DFT results

formula, space group, method, remark, net magnetic moment μ [μB per atom]
TiGeO4, I4_1md, HSE06, -, 0.00
Tb11CdCoGe8Si3O40F2, P-3m1, r2SCAN, 4f moments left out, 0.00
Mg4VO5, P-3m1, r2SCAN+U, -, 0.00
LiCa3Ni4H12, Im-3m, r2SCAN, -, 0.00
Na4Al3Ge3O12Br sodalite, -, r2SCAN, -, 0.00
ordered Mg0.4Hg0.2Zn0.4Se, I-4m2, r2SCAN+rVV10, -, 0.00
AgHg3, Pm-3m, r2SCAN, -, 0.00
ZnWMoN4, R3m, r2SCAN, -, 0.00
Cs2MgHfO4, I-4, PBE0, -, 0.00
SrY2Te3, P63/mmc, r2SCAN, -, 0.00
antiperovskite Sc3InB, Pm-3m, r2SCAN, -, 0.00
Ca2Y6SbSe7, R-3m, r2SCAN, -, 0.00
CeTiN2, Pmmn, r2SCAN, -, 0.00
Sc2OS, R3m, r2SCAN, -, 0.00
TaSi2P4, R3m, r2SCAN+rVV10, the magnetic order is undecided, 0.00
CaNi4O8, R-3m, r2SCAN+U, -, 0.00